r²SCAN gives BaCd<sub>2</sub>O<sub>3</sub> (Pmmn) a net magnetization of 0.00 μ_B/atom.
r²SCAN+U predicts that Ca<sub>15</sub>Cu<sub>16</sub>MnO<sub>32</sub> (I4/mmm) has a net magnetization of 0.14 μ_B/atom.
r²SCAN gives V<sub>5</sub>Si<sub>4</sub> (Pnma) (remark: the magnetic order is undecided) a net magnetization of 0.16 μ_B/atom.
r²SCAN+rVV10 predicts that Hg3Zn2Se4S (Imm2) has a net magnetization of 0.00 μ_B/atom.
r²SCAN gives Sr<sub>2</sub>NiRh<sub>3</sub> (R-3m) a net magnetization of 0.02 μ_B/atom.
r²SCAN+rVV10 predicts that Ni<sub>7</sub>PtSi<sub>8</sub> (P-1) has a net magnetization of 0.00 μ_B/atom.
r²SCAN gives Y<sub>3</sub>CoAl<sub>3</sub> (C2/m) a net magnetization of 0.00 μ_B/atom.
r²SCANh gives Ca<sub>4</sub>Ta<sub>6</sub>O<sub>19</sub> (I23) a net magnetization of 0.00 μ_B/atom.
r²SCAN predicts that Hf3TiO8 (I-42m) has a net magnetization of 0.00 μ_B/atom.
r²SCAN gives ErSiO (R-3m) (remark: 4f moments left out) a net magnetization of 0.00 μ_B/atom.
HSE06+D3 predicts that cinnabar CdTe (P3<sub>1</sub>21) has a net magnetization of 0.00 μ_B/atom.
GGA-PBEsol gives V<sub>7</sub>In (I4/mmm) a net magnetization of 0.00 μ_B/atom.